Simulation summary

compound	system	functional	remark	change in electronic energy from quartet to doublet [eV]
gaseous VOBr⁻	quartet, anion of: bromooxovanadium	ωB97M-V//ωB97X-D3(BJ)	the doublet is spin-contaminated, so the true gap may differ much	0.41
gaseous MoO(OEt)	name: ethoxooxomolybdenum	B2GP-PLYP-D3(BJ)//ωB97X-D3(BJ)	the doublet is spin-contaminated, so the true gap may differ much	0.55
gaseous RhClBr2⁺	quartet, cation of: dibromochlororhodium	PBE0-D3(BJ)//ωB97X-D3(BJ)	a ground state's spin is unsure; the ion may have a lower form	0.19
gaseous NbO(OH)⁻	quartet, anion of: hydroxooxoniobium	r2SCAN-D4//ωB97X-D3(BJ)	the doublet is spin-contaminated, so the true gap may differ much; a ground state's spin is unsure	0.19
gaseous NiOCl	name: chlorooxonickel	r2SCAN-D4//ωB97X-D3(BJ)	the doublet is spin-contaminated, so the true gap may differ much	0.50
gaseous FeH(CO)2	name: dicarbonylhydridoiron	ωB97M-V//ωB97X-D3(BJ)	a ground state's spin is unsure	0.27
gaseous Co(EtCp)H	name: (ethylcyclopentadienyl)hydridocobalt	r2SCAN-D4//ωB97X-D3(BJ)	the doublet is spin-contaminated, so the true gap may differ much	0.33
gaseous PdO(OH)	name: hydroxooxopalladium	r2SCAN-D4//ωB97X-D3(BJ)	the doublet is spin-contaminated, so the true gap may differ much	0.18
gaseous RuCl(OH)⁺	quartet, cation of: chloro(hydroxo)ruthenium	B2GP-PLYP-D3(BJ)//ωB97X-D3(BJ)	the doublet is spin-contaminated, so the true gap may differ much	0.51
gaseous MnMe(CO)2⁻	quartet, anion of: dicarbonyl(methyl)manganese	PBE0-D3(BJ)//ωB97X-D3(BJ)	the doublet is spin-contaminated, so the true gap may differ much	0.47
gaseous Mo(CO)(NH3)⁻	quartet, anion of: ammine(carbonyl)molybdenum	ωB97M-V//ωB97X-D3(BJ)	the doublet is spin-contaminated, so the true gap may differ much; spin-contaminated	0.46
gaseous Co(OH)⁻	quartet, anion of: hydroxocobalt	B2GP-PLYP-D3(BJ)//ωB97X-D3(BJ)	the doublet is spin-contaminated, so the true gap may differ much	0.91